Computed values

Task: estimate the r2SCAN+rVV10 result for C15H18O4S (P-1).
Answer: hole mass (at 18° from [011]) 14 m_e and hole mass (at 22° from [110]) 15 m_e

Task: estimate the r2SCAN+U result for Ca5 Cr3 O13 (P1, No. 1).
Answer: hole mass (at 16° from [111]) 12 m_e and hole mass (at 4° from [1−1−1]) 37 m_e